Calculated properties

amorphous Si3N4 with 4.3 F and 4.3 NH per nm², C atom (in CO; bonded to O, and to N and Si of the surface) of reacted CO (inserted into a surface Si-N bond), coverage 0.86 per nm² / r2SCAN ΔSCF on r2SCAN+rVV10 geometries (remark: not checked against measurements; one small patch, and a learned potential made the glass; the surface is metastable, as it has a lower form; other products may be lower) / initial-state part of the C 1s shift (relative to C bonded to O in gaseous CO) -0.61 eV
hydroxylated hexagonal La2O3(0001) (10.0 OH/nm²), C atom (in C8H20N2OTa; bonded to 3 H and C; one of 5 alike) of the adsorbed product of the step O-Ta(NtBu)(NEt2)2* + H2O → O-Ta(NtBu)(NEt2)(OH)* + HNEt2 (earlier: Ta(NtBu)(NEt2)3 binds at O-H and loses NEt2 as HNEt2), θ = 0.83 nm⁻² / r2SCAN ΔSCF on r2SCAN+rVV10 geometries (remark: not checked against measurements; one of several forms of this termination; the surface is metastable, as it has a lower form; the product may have lower forms) / initial-state part of the C 1s shift (relative to C bonded to 3 H and C in gaseous Ta(NtBu)(NEt2)3, C-C 1.53 Å) -0.43 eV
Ir(111), with a quarter layer of O in fcc hollows (2×2), C atom (bonded to H and 2 C; one of 4 alike) of intact adsorbed benzotriazole, coverage 0.98 per nm² / r2SCAN ΔSCF on r2SCAN+rVV10 geometries (remark: not checked against measurements) / initial-state part of the C 1s shift (relative to C bonded to H and 2 C in gaseous benzotriazole, a mean over 4 such atoms, after adding the adsorbate-free surface's work function) 1.38 eV
bare Ni(111), C atom (in C2H5Zn; bonded to 3 H and C) of the adsorbed product of the step ZnEt2 → ZnEt* + Et*, coverage 1.20 per nm² / r2SCAN ΔSCF on r2SCAN+rVV10 geometries (remark: not checked against measurements; the product may have lower forms) / initial-state part of the C 1s shift (relative to C bonded to 3 H and C in gaseous ZnEt2, after adding the adsorbate-free surface's work function) 0.62 eV
bare TiSi2 (001) substrate (C54 phase), C atom (bonded to 3 H and N; one of 8 alike) of intact adsorbed Ta(NMe2)5, θ = 0.64 nm⁻² / r2SCAN ΔSCF on r2SCAN+rVV10 geometries (remark: not checked against measurements; the thin slab distorts; the surface is metastable, as it has a lower form; at best metastable, as a reacted form is lower) / initial-state part of the C 1s shift (relative to C bonded to 3 H and N in gaseous Ta(NMe2)5, after adding the adsorbate-free surface's work function) 0.84 eV
clean TiN(100), C atom (bonded to 2 H, C and Si) of intact adsorbed Si(nPr)(OMe)3, θ = 0.56 nm⁻² / r2SCAN ΔSCF on r2SCAN+rVV10 geometries (remark: not checked against measurements) / initial-state part of the C 1s shift (relative to C bonded to 2 H, C and Si in gaseous Si(nPr)(OMe)3, after adding the adsorbate-free surface's work function) 0.06 eV
NH2/H-terminated AlN(10-10) (one NH2 on each top-layer Al, one H on each top-layer N), C atom (in C3H9Si; bonded to 3 H and Si; one of 3 alike) of the adsorbed product of the step N-H* + SiMe3(NMe2) → N-SiMe3* + HNMe2, θ = 1.08 nm⁻² / r2SCAN ΔSCF on r2SCAN+rVV10 geometries (remark: not checked against measurements; the product may have lower forms) / initial-state part of the C 1s shift (relative to C bonded to 3 H and Si in gaseous SiMe3(NMe2)) -0.25 eV
(0001) surface of ruthenium with every fcc hollow occupied by one hydrogen atom, C atom (in a molecule with no bond to the surface; bonded to N and 2 C; C-N 1.36 Å, C-C 1.40 to 1.41 Å) of intact adsorbed benzotriazole, θ = 0.99 nm⁻² / r2SCAN ΔSCF on r2SCAN+rVV10 geometries (remark: not checked against measurements) / initial-state part of the C 1s shift (relative to C bonded to N and 2 C in gaseous benzotriazole, 1.36, 1.39 and 1.41 Å from its heavy neighbours, after adding the adsorbate-free surface's work function) 0.38 eV
hydroxylated wurtzite ZnO(0001) surface with 5.6 OH per nm² in bridge sites, C atom (in C10H14InO4; bonded to O and 2 C; one of 4 alike) of the adsorbed product of the step O-H* + In(acac)3 → O-In(acac)2* + Hacac, θ = 0.92 nm⁻² / r2SCAN ΔSCF on r2SCAN+rVV10 geometries (remark: not checked against measurements; the slab has an unscreened polarization field; the product may have lower forms) / initial-state part of the C 1s shift (relative to C bonded to O and 2 C in gaseous In(acac)3) -0.60 eV
bare monoclinic ZrO2(-111), C atom (in C5HF6O2; bonded to O and 2 C; one of 2 alike) of reacted hexafluoroacetylacetone (enol) (split into C5HF6O2 (on Zr) and H (on O)), coverage 0.75 per nm² / r2SCAN ΔSCF on r2SCAN+rVV10 geometries (remark: not checked against measurements; other products may be lower) / initial-state part of the C 1s shift (relative to C bonded to O and 2 C in gaseous Hhfac, a mean over 2 such atoms) 0.10 eV
clean Cu2O(111), C atom (bonded to 3 C and Ru; one of 2 alike) of intact adsorbed Ru(EtCp)2, θ = 0.81 nm⁻² / r2SCAN ΔSCF on r2SCAN+rVV10 geometries (remark: not checked against measurements; another termination may be more stable; the surface is metastable, as it has a lower form) / initial-state part of the C 1s shift (relative to C bonded to 3 C and Ru in gaseous Ru(EtCp)2) 1.39 eV
bare rutile SnO2(110), C atom (in C2H3O2; bonded to 2 O and C) of reacted acetic acid (split into C2H3O2 (on Sn) and H (on O)), coverage 0.78 per nm² / r2SCAN ΔSCF on r2SCAN+rVV10 geometries (remark: not checked against measurements; other products may be lower) / initial-state part of the C 1s shift (relative to C bonded to 2 O and C in gaseous AcOH) 1.99 eV
adsorbate-free Cu (111) facet, C atom (bonded to 3 H and N; one of 8 alike) of intact adsorbed Sn(NMe2)4, θ = 0.67 nm⁻² / r2SCAN ΔSCF on r2SCAN+rVV10 geometries (remark: not checked against measurements; partly dissociated, with a bond stretched by over 18%; at best metastable, as a reacted form is lower) / initial-state part of the C 1s shift (relative to C bonded to 3 H and N in gaseous Sn(NMe2)4, after adding the adsorbate-free surface's work function) 0.62 eV
α-cristobalite SiO2(101) with 4.9 single silanols per nm², C atom (in CHFeO2; bonded to H and 2 O) of the adsorbed product of the step O-Fe(C5H5)* + HCOOH → O-Fe(O2CH)* + CpH (earlier: FeCp2 binds at O-H and loses Cp as CpH), coverage 0.61 per nm² / r2SCAN ΔSCF on r2SCAN+rVV10 geometries (remark: not checked against measurements; the product may have lower forms) / initial-state part of the C 1s shift (relative to C bonded to H and 2 O in gaseous HCOOH) 0.27 eV